Computed values

[HSE06 on r2SCAN geometries] non-crystalline In–Ga–Zn oxide with [In]:[Ga]:[Zn] = 2:3:1, Zn atom (bonded to 4 O at 1.88 to 2.19 Å), pristine structure from quench run 4 (remark: such values missed their lab check; a learned potential made the glass): quadrupole coupling C_Q of ⁶⁷Zn = 34.3 MHz
[HSE06 on r2SCAN geometries] non-crystalline In–Ga–Zn oxide with [In]:[Ga]:[Zn] = 2:1:2, Zn atom (bonded to 4 O at 1.94 to 2.01 Å), pristine structure from quench run 6 (remark: such values missed their lab check; a learned potential made the glass): quadrupole coupling C_Q of ⁶⁷Zn = 11.4 MHz
[r2SCAN] amorphous In-Zn oxide (In:Zn = 1:2), Zn atom (bonded to 4 O; 3.66 Å from the defect) at an O vacancy with one H 4.2 Å away (charge -1; as H on metal; the missing O was bonded to 2 In and 2 Zn; the metals nearest to the vacant site are In at 1.6 Å, Zn at 2.0 Å, Zn at 2.5 Å, In at 3.1 Å and Zn at 3.3 Å) (remark: such values missed their lab check; a learned potential made the glass; it may ionize in a larger cell; metals trap two of the electrons, and in HSE06 such forms are almost never as stable as charge +1; the sign means little, as η is near 1): quadrupole coupling C_Q of ⁶⁷Zn = 21.8 MHz, field-gradient asymmetry η = 0.99
[r2SCAN] a-Ga-Zn-O (cation ratio Ga:Zn = 1:2), Zn atom (bonded to 4 O at 1.89 to 2.04 Å), pristine structure from quench run 6 (remark: such values missed their lab check; a learned potential made the glass): quadrupole coupling C_Q of ⁶⁷Zn = -20.3 MHz, field-gradient asymmetry η = 0.60
[LAK on r2SCAN geometries] non-crystalline In–Ga–Zn oxide with [In]:[Ga]:[Zn] = 2:1:3, Zn atom (bonded to 5 O; 3.33 Å from the defect) at an O vacancy holding one H (charge -1; as H on metal; the missing O was bonded to 1 In and 2 Zn; nearest metals Zn at 1.2 Å, In at 1.8 Å, Zn at 2.0 Å, Zn at 3.2 Å and Zn at 3.3 Å) (remark: such values missed their lab check; a learned potential made the glass; it may ionize in a larger cell; metals trap two of the electrons, and in HSE06 such forms are almost never as stable as charge +1): quadrupole coupling C_Q of ⁶⁷Zn = -5.1 MHz
[HSE06 on r2SCAN geometries] non-crystalline In–Ga–Zn oxide with [In]:[Ga]:[Zn] = 1:3:6, Zn atom (bonded to 5 O at 1.93 to 2.41 Å), pristine structure from quench run 6 (remark: such values missed their lab check; a learned potential made the glass): quadrupole coupling C_Q of ⁶⁷Zn = 18.4 MHz
[HSE06 on r2SCAN geometries] non-crystalline In–Ga–Zn oxide with [In]:[Ga]:[Zn] = 1:1:4, Zn atom (bonded to 4 O at 1.93 to 1.98 Å), pristine structure from quench run 5 (remark: such values missed their lab check; a learned potential made the glass): quadrupole coupling C_Q of ⁶⁷Zn = -17.9 MHz
[LAK on r2SCAN geometries] amorphous Ga-Zn oxide (Ga:Zn = 2:1), Zn atom (bonded to 3 O; to 4 O without the defect; 3.65 Å from the defect) at interstitial H (charge -1; as H on metal; nearest metals Ga at 1.5 Å, Zn at 2.2 Å, Ga at 2.7 Å, Ga at 3.2 Å and Zn at 3.7 Å) (remark: such values missed their lab check; a learned potential made the glass; usually not the lowest form at this charge): quadrupole coupling C_Q of ⁶⁷Zn = 49.7 MHz
[r2SCAN] a-Ga-Zn-O (cation ratio Ga:Zn = 1:5), Zn atom (bonded to 4 O at 1.94 to 2.06 Å) (the higher in coupling of 2 such), pristine structure from quench run 3 (remark: such values missed their lab check; a learned potential made the glass): quadrupole coupling C_Q of ⁶⁷Zn = 19.9 MHz, field-gradient asymmetry η = 0.37
[HSE06 on r2SCAN geometries] a-In-Zn-O (cation ratio In:Zn = 1:5), Zn atom (bonded to 4 O at 1.96 to 1.99 Å), pristine structure from quench run 5 (remark: such values missed their lab check; a learned potential made the glass): quadrupole coupling C_Q of ⁶⁷Zn = 25.7 MHz
[r2SCAN] non-crystalline In–Ga–Zn oxide with [In]:[Ga]:[Zn] = 3:1:2, Zn atom (bonded to 5 O; 3.49 Å from the defect) at an O vacancy (charge 0; the missing O was bonded to 3 In; nearest metals In at 1.9 Å, In at 1.9 Å, In at 2.3 Å, Zn at 3.5 Å and Zn at 3.5 Å) (remark: such values missed their lab check; a learned potential made the glass; the sign means little, as η is near 1): quadrupole coupling C_Q of ⁶⁷Zn = -6.7 MHz, field-gradient asymmetry η = 0.97
[HSE06 on r2SCAN geometries] a-InGaZnO4 model prepared by cooling at 3 K/ps, Zn atom (bonded to 5 O; 3.15 Å from the defect) at interstitial H (charge +1; as a hydroxyl; nearest metals Ga at 2.5 Å, In at 2.7 Å, Ga at 2.9 Å, In at 3.1 Å and Zn at 3.1 Å) (remark: such values missed their lab check; a learned potential made the glass): quadrupole coupling C_Q of ⁶⁷Zn = -14.2 MHz